1. interstitial H in amorphous InGaZnO4 (cooled at 270 K/ps), 168-atom sample no. 1: r²SCAN + transition-state theory (remark: a learned potential made the glass; the activation energy is too high, to judge by measurements) log₁₀(D / cm² s⁻¹) in charge state +1 at 100 °C -19.0, log₁₀(D / cm² s⁻¹) in charge state +1 at 200 °C -15.1, log₁₀(D / cm² s⁻¹) in charge state +1 at 300 °C -12.5, log₁₀(D / cm² s⁻¹) in charge state +1 at 400 °C -10.7
2. O-vacancy defect in a-In-Ga-Zn-O of metal composition In:Ga:Zn = 2:1:1 (atomic), 171-atom sample no. 7: r²SCAN + transition-state theory (remark: a learned potential made the glass; not checked against measurements; corrected for the glass's own relaxation) log10 of the defect diffusion coefficient in cm²/s at 100 °C, with the Fermi level at the CBM and trapping at charge 0 -18.9, log10 of the defect diffusion coefficient in cm²/s at 200 °C, with the Fermi level at the CBM and trapping at charge 0 -15.1, log10 of the defect diffusion coefficient in cm²/s at 300 °C, with the Fermi level at the CBM and trapping at charge 0 -12.6, log10 of the defect diffusion coefficient in cm²/s at 400 °C, with the Fermi level at the CBM and trapping at charge 0 -10.9
3. an O vacancy in amorphous In-Ga-Zn oxide (In:Ga:Zn = 1:3:2), 168-atom sample no. 1: DD-PBE0 + transition-state theory with r²SCAN prefactors (remark: a learned potential made the glass; not checked against measurements; corrected for the glass's own relaxation) log₁₀(D / cm² s⁻¹) in charge state +2 at 100 °C -24.1, log₁₀(D / cm² s⁻¹) in charge state +2 at 200 °C -19.3, log₁₀(D / cm² s⁻¹) in charge state +2 at 300 °C -16.2, log₁₀(D / cm² s⁻¹) in charge state +2 at 400 °C -14.0
4. hydrogen interstitial (H_i) in amorphous Ga-Zn oxide with Ga:Zn = 1:5, 150-atom sample no. 7: HSE06 + transition-state theory with r²SCAN prefactors (remark: a learned potential made the glass; the activation energy is too high, to judge by measurements) log10 of the defect diffusion coefficient in cm²/s at 300 °C, with the Fermi level at the CBM and trapping at charge -1 -12.9, log10 of the defect diffusion coefficient in cm²/s at 400 °C, with the Fermi level at the CBM and trapping at charge -1 -11.1
5. vacant O site in amorphous In–Ga oxide (In:Ga = 1:5), 180-atom sample no. 4: HSE06 + transition-state theory with r²SCAN prefactors (remark: a learned potential made the glass; not checked against measurements; corrected for the glass's own relaxation) log₁₀(D / cm² s⁻¹) in charge state +2 at 100 °C -17.0, log₁₀(D / cm² s⁻¹) in charge state +2 at 200 °C -13.6, log₁₀(D / cm² s⁻¹) in charge state +2 at 300 °C -11.4, log₁₀(D / cm² s⁻¹) in charge state +2 at 400 °C -9.8
6. O-vacancy defect in a-In-Ga-Zn-O of metal composition In:Ga:Zn = 2:1:3 (atomic), 162-atom sample no. 3: DD-PBE0 + transition-state theory with r²SCAN prefactors (remark: a learned potential made the glass; not checked against measurements; a lower path may be missing) log₁₀(D / cm² s⁻¹) in charge state +2 at 100 °C -19.9, log₁₀(D / cm² s⁻¹) in charge state +2 at 200 °C -15.9, log₁₀(D / cm² s⁻¹) in charge state +2 at 300 °C -13.3, log₁₀(D / cm² s⁻¹) in charge state +2 at 400 °C -11.4
7. vacant O site in amorphous In–Zn oxide (In:Zn = 1:5), 150-atom sample no. 5: r²SCAN + transition-state theory (remark: a learned potential made the glass; not checked against measurements) log10 of the defect diffusion coefficient in cm²/s at 100 °C, with the Fermi level at the CBM and trapping at charge 0 -17.9, log10 of the defect diffusion coefficient in cm²/s at 200 °C, with the Fermi level at the CBM and trapping at charge 0 -14.2, log10 of the defect diffusion coefficient in cm²/s at 300 °C, with the Fermi level at the CBM and trapping at charge 0 -11.9, log10 of the defect diffusion coefficient in cm²/s at 400 °C, with the Fermi level at the CBM and trapping at charge 0 -10.2
8. O-site vacancy in the amorphous phase of Ga2O3, 180-atom sample no. 8: HSE06 (relaxed in HSE06) + transition-state theory with r²SCAN prefactors (remark: a learned potential made the glass; not checked against measurements) log10 of the defect diffusion coefficient in cm²/s at 100 °C, with the Fermi level at the CBM and trapping at charge 0 -38.6, log10 of the defect diffusion coefficient in cm²/s at 200 °C, with the Fermi level at the CBM and trapping at charge 0 -30.6, log10 of the defect diffusion coefficient in cm²/s at 300 °C, with the Fermi level at the CBM and trapping at charge 0 -25.4, log10 of the defect diffusion coefficient in cm²/s at 400 °C, with the Fermi level at the CBM and trapping at charge 0 -21.7
9. hydrogen interstitial (H_i) in amorphous In2O3, 180-atom sample no. 6: HSE06 (relaxed in HSE06) + transition-state theory with r²SCAN prefactors (remark: a learned potential made the glass; the activation energy is too high, to judge by measurements) log₁₀(D / cm² s⁻¹) in charge state +1 at 100 °C -19.3, log₁₀(D / cm² s⁻¹) in charge state +1 at 200 °C -15.6, log₁₀(D / cm² s⁻¹) in charge state +1 at 300 °C -13.1, log₁₀(D / cm² s⁻¹) in charge state +1 at 400 °C -11.4
10. interstitial hydrogen in amorphous indium gallium zinc oxide (In:Ga:Zn = 1:1:2), 162-atom sample no. 4: r²SCAN + transition-state theory (remark: a learned potential made the glass; the activation energy is too high, to judge by measurements) log10 of the defect diffusion coefficient in cm²/s at 400 °C, with the Fermi level at the CBM and trapping at charge -1 -11.9
11. hydrogen interstitial (H_i) in amorphous In-Zn oxide with In:Zn = 5:1, 174-atom sample no. 7: r²SCAN + transition-state theory (remark: a learned potential made the glass; the activation energy is too high, to judge by measurements) log₁₀(D / cm² s⁻¹) in charge state +1 at 100 °C -17.2, log₁₀(D / cm² s⁻¹) in charge state +1 at 200 °C -14.1, log₁₀(D / cm² s⁻¹) in charge state +1 at 300 °C -12.1, log₁₀(D / cm² s⁻¹) in charge state +1 at 400 °C -10.7
12. an O vacancy in amorphous In-Ga-Zn oxide (In:Ga:Zn = 4:1:1), 174-atom sample no. 2: r²SCAN + transition-state theory (remark: a learned potential made the glass; not checked against measurements; the highest saddle's energy is only estimated; corrected for the glass's own relaxation) log₁₀(D / cm² s⁻¹) in charge state +2 at 100 °C -21.9, log₁₀(D / cm² s⁻¹) in charge state +2 at 200 °C -17.6, log₁₀(D / cm² s⁻¹) in charge state +2 at 300 °C -14.8, log₁₀(D / cm² s⁻¹) in charge state +2 at 400 °C -12.9